First-principles data

Calculations on Cu5SnGe in P4/mmm with r2SCAN yield an electrons per atom (filled shells, Cu 3d) of 9.8, a band centre from the Fermi level (filled shells, Cu 3d) of -3.33 eV, an electrons per atom (filled shells, Sn 5s) of 1.5, a band centre from the Fermi level (filled shells, Sn 5s) of -8.14 eV, an electrons per atom (filled shells, Sn 5p) of 3.4 and a band centre from the Fermi level (filled shells, Sn 5p) of -3.79 eV.
With r2SCAN, we obtain for orthorhombic NiRh3Ga4 in Fmmm an electrons per atom (filled shells, Ga 4p) of 2.1 and a band centre from the Fermi level (filled shells, Ga 4p) of -4.81 eV.
With r²SCAN+U, we obtain for tetragonal CrSbO4 in I-4m2 an electrons per atom (filled shells, O 2p) of 5.0 and a band centre from the valence band top (filled shells, O 2p) of -3.98 eV.
Calculations on SrSO4 in Pnma with r2SCAN yield an electrons per atom (filled shells, S 3p) of 1.2, a band centre from the valence band top (filled shells, S 3p) of -5.91 eV, an electrons per atom (filled shells, O 2p) of 4.9 and a band centre from the valence band top (filled shells, O 2p) of -2.62 eV.
With r²SCAN+U, we obtain for Ba2CaCuNi2F14 in C2/c an electrons per atom (filled shells, Ba 5p) of 6.0, a band centre from the valence band top (filled shells, Ba 5p) of -9.68 eV, an electrons per atom (filled shells, Cu 3d) of 9.1, a band centre from the valence band top (filled shells, Cu 3d) of -2.52 eV, an electrons per atom (filled shells, Ni 3d) of 7.9 and a band centre from the valence band top (filled shells, Ni 3d) of -3.43 eV.
With r²SCAN+rVV10, we obtain for orthorhombic Ba3NbAs4 in Pnma an electrons per atom (filled shells, As 4p) of 4.2 and a band centre from the Fermi level (filled shells, As 4p) of -2.15 eV.
With r2SCAN, we obtain for tetragonal ScTiCo4Al2 in P4/mmm an electrons per atom (filled shells, Sc 3d) of 2.1, a band centre from the Fermi level (filled shells, Sc 3d) of -2.21 eV, an electrons per atom (filled shells, Ti 3d) of 2.9, a band centre from the Fermi level (filled shells, Ti 3d) of -2.19 eV, an electrons per atom (filled shells, Co 3d) of 7.9 and a band centre from the Fermi level (filled shells, Co 3d) of -1.87 eV.
With r2SCAN, we obtain for SnGeSiO6 in P312 an electrons per atom (filled shells, Ge 4p) of 0.9, a band centre from the valence band top (filled shells, Ge 4p) of -4.66 eV, an electrons per atom (filled shells, Si 3p) of 0.8, a band centre from the valence band top (filled shells, Si 3p) of -4.85 eV, an electrons per atom (filled shells, O 2p) of 5.0 and a band centre from the valence band top (filled shells, O 2p) of -2.92 eV.
With r2SCAN, we obtain for Sc6Ag5In in Cmmm an electrons per atom (filled shells, In 5p) of 3.1 and a band centre from the Fermi level (filled shells, In 5p) of -2.22 eV.
With r2SCAN, we obtain for orthorhombic Fe6GaAl5 in Cmmm an electrons per atom (filled shells, Al 3p) of 2.5 and a band centre from the Fermi level (filled shells, Al 3p) of -4.32 eV.
With r2SCAN, we obtain for monoclinic Ba4Sr2Pd in C2/m an electrons per atom (filled shells, Ba 5p) of 6.0, a band centre from the Fermi level (filled shells, Ba 5p) of -14.57 eV, an electrons per atom (filled shells, Pd 4d) of 9.7 and a band centre from the Fermi level (filled shells, Pd 4d) of -3.01 eV.
Calculations on orthorhombic Sc2CoAs in Amm2 with r2SCAN yield an electrons per atom (filled shells, Sc 3d) of 1.9, a band centre from the Fermi level (filled shells, Sc 3d) of -1.74 eV, an electrons per atom (filled shells, Co 3d) of 7.9, a band centre from the Fermi level (filled shells, Co 3d) of -1.70 eV, an electrons per atom (filled shells, As 4s) of 1.6 and a band centre from the Fermi level (filled shells, As 4s) of -11.48 eV.
With r2SCAN, we obtain for orthorhombic TaNiVS4 in Imma an electrons per atom (filled shells, Ni 3d) of 8.8, a band centre from the Fermi level (filled shells, Ni 3d) of -1.78 eV, an electrons per atom (filled shells, Ta 5d) of 3.7, an electrons per atom (filled shells, V 3d) of 3.8, a band centre from the Fermi level (filled shells, V 3d) of -1.92 eV and an electrons per atom (filled shells, S 3p) of 4.6.
With r2SCAN, we obtain for tetragonal ScIn2Ga in P4/mmm an electrons per atom (filled shells, Ga 4s) of 1.2, a band centre from the Fermi level (filled shells, Ga 4s) of -5.98 eV, an electrons per atom (filled shells, Ga 4p) of 2.1 and a band centre from the Fermi level (filled shells, Ga 4p) of -3.31 eV.
Calculations on monoclinic CrRuSb6 in C2/m with r²SCAN+rVV10 yield an electrons per atom (filled shells, Sb 5p) of 3.3 and a band centre from the Fermi level (filled shells, Sb 5p) of -2.55 eV.
Calculations on cubic La3MgN in Pm-3m with r²SCAN+rVV10 yield an electrons per atom (filled shells, La 5d) of 2.1, a band centre from the Fermi level (filled shells, La 5d) of -1.23 eV, an electrons per atom (filled shells, La 4f) of 0.1, a band centre from the Fermi level (filled shells, La 4f) of -1.67 eV, an electrons per atom (filled shells, N 2p) of 3.9 and a band centre from the Fermi level (filled shells, N 2p) of -2.80 eV.
With r2SCAN, we obtain for rhombohedral La4Ag2InAl in R-3m an electrons per atom (filled shells, In 5s) of 1.2, a band centre from the Fermi level (filled shells, In 5s) of -5.30 eV, an electrons per atom (filled shells, In 5p) of 2.3, a band centre from the Fermi level (filled shells, In 5p) of -1.20 eV, an electrons per atom (filled shells, Al 3p) of 2.2 and a band centre from the Fermi level (filled shells, Al 3p) of -1.14 eV.
With r²SCAN+rVV10, we obtain for K2BaHgBi2 in Pmc21 an electrons per atom (filled shells, K 3p) of 6.0, a band centre from the Fermi level (filled shells, K 3p) of -15.18 eV, an electrons per atom (filled shells, Ba 5p) of 6.0, a band centre from the Fermi level (filled shells, Ba 5p) of -13.66 eV, an electrons per atom (filled shells, Hg 5d) of 10 and a band centre from the Fermi level (filled shells, Hg 5d) of -7.05 eV.
With r2SCAN, we obtain for Y2NiIrAl in Imm2 an electrons per atom (filled shells, Al 3p) of 2.4 and a band centre from the Fermi level (filled shells, Al 3p) of -2.88 eV.
Calculations on orthorhombic Hf3FeC in Cmcm with r2SCAN yield an electrons per atom (filled shells, Hf 5d) of 3.0, a band centre from the Fermi level (filled shells, Hf 5d) of -2.16 eV, an electrons per atom (filled shells, Fe 3d) of 6.7, a band centre from the Fermi level (filled shells, Fe 3d) of -2.32 eV, an electrons per atom (filled shells, C 2p) of 3.4 and a band centre from the Fermi level (filled shells, C 2p) of -3.22 eV.
Calculations on cubic Y3Fe4Si4 in I-43m with r2SCAN yield an electrons per atom (filled shells, Y 4d) of 2.2, a band centre from the Fermi level (filled shells, Y 4d) of -2.66 eV, an electrons per atom (filled shells, Fe 3d) of 6.9, a band centre from the Fermi level (filled shells, Fe 3d) of -2.27 eV, an electrons per atom (filled shells, Si 3p) of 3.1 and a band centre from the Fermi level (filled shells, Si 3p) of -3.11 eV.
Calculations on tetragonal LaY2Al2 in P4/mbm with r2SCAN yield an electrons per atom (filled shells, Al 3p) of 2.3 and a band centre from the Fermi level (filled shells, Al 3p) of -1.62 eV.
Calculations on Y6Al2CO in Fm-3m with r2SCAN yield an electrons per atom (filled shells, O 2p) of 4.9 and a band centre from the Fermi level (filled shells, O 2p) of -6.27 eV.
Calculations on high-temperature BaGeO3 with r2SCAN yield an electrons per atom (filled shells, Ba 5p) of 5.9, a band centre from the valence band top (filled shells, Ba 5p) of -9.93 eV, an electrons per atom (filled shells, Ge 4s) of 0.6, a band centre from the valence band top (filled shells, Ge 4s) of -6.34 eV, an electrons per atom (filled shells, Ge 4p) of 1.0 and a band centre from the valence band top (filled shells, Ge 4p) of -3.30 eV.